Cu4AgGa [Cmmm] | GAM | volume: 14.1 Å³ per atom
Zr3TiS8 [R-3m], at 1 GPa | PET-MAD-S 1.6+D3(BJ) (machine-learned potential) | volume: 21.7 Å³ per atom
MoWGe4 [F222] | SevenNet-l3i5 (machine-learned potential) | volume: 15.6 Å³ per atom
HfPd2Se6 [C2/m], biaxial ε∥ = -1%, (010) plane | r2SCAN+rVV10 | volume: 22.8 Å³ per atom
C15 HfFe2 [Fd-3m] | PET-OMat-S (machine-learned potential) | volume: 14.0 Å³ per atom
Ba2C2Br [C2/c] | r2SCAN | volume: 28.1 Å³ per atom
In2VCl5Br [I4mm] | r2SCAN | volume: 26.4 Å³ per atom
LuPb [I4_1/amd] | LDA | volume: 24.8 Å³ per atom
SrCaS2O8 [R-3], uniaxial strain ∥ [0001]: +1.6% | r2SCAN | volume: 12.9 Å³ per atom
Ta4ReTe10 [Cm], biaxial ε∥ = +2%, (001) plane | rVV10 | volume: 28.4 Å³ per atom
WNbV2C3 [R3m] | HSE06 | volume: 10.6 Å³ per atom
PbGe3O8 [C2/m], uniaxial strain ∥ [010]: +0.8% | PET-OMat-S+D3(BJ) (machine-learned potential) | volume: 10.7 Å³ per atom